Calculated properties

structural model 3 of the Si(001)/SiO2 interface, Si dangling bond (backed by three Si, a centre of the Pb family) near the interface, 0.9 Å into the Si from interface 1, total charge 0, reaction: Si-H + HF → Si-F + H2 | r2SCAN+rVV10 + transition-state theory with a kT/h prefactor (remark: one path at one site in one model; the products have a lower arrangement; not checked against measurements) | log10 of the zero-point-corrected reverse rate per second (at 125 °C): -11.6 | log10 of the zero-point-corrected reverse rate per second (at 400 °C): -1.3